Calculated properties

compound  space group  theory  E_form [eV/atom]
intermetallic Au2TiAl  Fm-3m  GGA-PBEsol  -0.48
L21 AlPd2Sc  -  r²SCAN  -0.96